Computed values

Task: estimate the PBEsol result for the (112̄0) surface plane of RhCo₅Ni [No. 160] (5.0 Å film).
Answer: net magnetization 1.49 μB per atom

Task: estimate the r²SCAN result for a neutral vacancy on the gallium sublattice in LaIr₂Ga₂ [No. 139] (25-atom cell, from the pure elements).
Answer: E_f 3.04 eV

Task: estimate the r²SCAN result for the (11-20) surface of Pt3Ni [R-3m] (5.4 Å film).
Answer: vacuum work function 5.19 eV

Task: estimate the PBEsol+DMFT result for the (10-10) surface of Zr3CoAl3Sn2 [P-62m] (18.1 Å film).
Answer: largest long-lived d-shell local moment in the paramagnetic state 0.418 μB, largest instantaneous d-shell magnetic moment 1.420 μB and m*/m_band 1.188